First-principles data

Compound  Symmetry  Case  Method  Remark  Result
La3VSb5  P6_3/mcm  -  EV93  -  spin polarization near the Fermi level 36.51 %; largest single-site spin moment (m_max) 1.660 Bohr magnetons
CaAlSbS  R3m  -  PET-OMat-S (machine-learned potential)  -  lowest zone-center optical phonon frequency (negative if imaginary) 59.20 cm-1
FeSnSi2  Cmcm  -  PBEsol  -  volume 14.7 Å³/atom
In7P3As3Sb  Imm2  +3.38% [100]/[001] shear strain  evGW@r2SCAN  -  computed E_g (direct) 0.497 eV
Ba2SrPbTe4  P2/m  -  r²SCAN  -  theoretical density 5.586 g cm⁻³; mean nearest-neighbour distance 3.385 Å; cell parameter a 8.377 Å; lattice parameter b 4.841 Å; cell parameter along the c axis 8.396 Å; conventional unit cell angle β 109.5 degrees
Rb3SbO4  Imm2  -  HSE06  -  theoretical density 3.671 g cm⁻³; mean nearest-neighbour distance 2.172 Å; cell parameter a 6.543 Å; lattice parameter b 8.862 Å; cell parameter along the c axis 6.899 Å; mean radius of the first coordination shell around the rubidium site 3.131 Å
Hf2N2O  C2/m  -  PBEsol  -  computed energy gap 1.92 eV
C16H8Br2As2O2  P21/c  -  rVV10  doubtful: the cells may differ in a second way, such as a distortion that only some of them made, so their differences needn't come from the stated change  formation enthalpy -0.08 eV per atom
Cr4AlGa  Cmmm  -  PBEsol  -  reflectance (589 nm) 57.24 %; refractive index at a wavelength of 589 nm 4.647; imaginary refractive index (589 nm) 3.403; refractive index at a wavelength of 193 nm 2.049; imaginary refractive index (193 nm) 2.384
K2NiF4-type dicalcium silicate  I4/mmm  at p = 4 GPa  LDA  -  electron effective mass m* 0.57 m_e
InBi4Se7  P-3m1  (0001) biaxial strain, ε = +1%  rVV10  doubtful: the average over energy may be far from the value at the Fermi level itself, and can even change the other way  electronic density of states near the Fermi level (within about 0.4 eV) 0.248 states/eV per atom
Zr4NiGa  P4/mcc  -  r²SCAN  -  computed energy gap 0.00 eV